First-principles data

1. ScYLa2O6 (Pm), neutral vacancy on the La sublattice (V_La) (site 2 of 2), 30-atom supercell, elemental reference states: MS-PBEl (remark: doubtful: it includes the strain energy of another functional's geometry) E_f 10.32 eV
2. Zn5HgS3Se3 (Pm), neutral Hg on the S site (Hg_S) (next to 4 Zn), 24-atom supercell, elemental reference states: r2SCAN+SOC (remark: doubtful: it includes the strain energy of another functional's geometry) E_f 4.16 eV